Computed values

With r2SCAN meta-GGA, we obtain for Y2InGa9 (P4/mmm) an energy of formation of -0.27 eV/atom.
Calculations on C18H12CuKN2O2 (P-1) with r²SCAN+rVV10 yield a mean electron mass of 6.80 m_e.
With r2SCAN meta-GGA, we obtain for AlRh₂Y₆ (Immm) an interband ε2 (0.5 eV) of 54, an interband ε2 (0.75 eV) of 44, an interband ε2 (1 eV) of 38, an interband ε2 (1.25 eV) of 31, an interband ε2 (1.5 eV) of 27 and an interband ε2 (2 eV) of 19.
Calculations on F₆KRh (R3̄) with r2SCAN meta-GGA yield an electrons per atom (filled shells, K 3p) of 6.0, a band centre from the valence band top (filled shells, K 3p) of -10.50 eV, an electrons per atom (filled shells, Rh 4d) of 6.3, a band centre from the valence band top (filled shells, Rh 4d) of -4.69 eV, an electrons per atom (filled shells, F 2p) of 5.5 and a band centre from the valence band top (filled shells, F 2p) of -3.28 eV.
With r²SCAN+rVV10, we obtain for AsBaSe₃ (P2₁/c) an elastic constant (C46) of -4.5 GPa.
With r²SCAN+rVV10, we obtain for CrS₈V₃ (P6̄m2) a mean Bader basin volume (Cr) of 8.9 Å³, a mean Bader basin volume (V) of 8.7 Å³ and a mean Bader basin volume (S) of 21.5 Å³.
With r2SCAN meta-GGA, we obtain for Au₂Mg₂Pd₃ (C2/m) an interband ε2 (3 eV) of 9.5 and an interband ε2 (5 eV) of 4.9.
Calculations on Cl₆Fr₂NaU (Fm3̄m) with r²SCAN+U yield a nearest neighbours (U–Cl) of 2.75 Å, a nearest neighbours (Na–Cl) of 2.76 Å and a nearest neighbours (Fr–Cl) of 3.90 Å.